DFT results

tetragonal AgAsGa₂Se₂ (space group I4̄m2, No. 119) by r2SCAN → enthalpy of formation -0.49 eV atom⁻¹
Ba2SrZnS4 (space group P2/m) by PBEsol → calculated electronic band gap 1.53 eV